With hybrid DFT (HSE06), we obtain for interstitial Pt in tetragonal BaTiO3 [P4mm] (remark: the perfect host is probably unstable at 0 K) a shortest Pt–O bond length, q = +4 of 1.91 Å, a shortest Pt–O bond length, q = +3 of 1.91 Å and a shortest Pt–O bond length, q = +2 of 2.01 Å.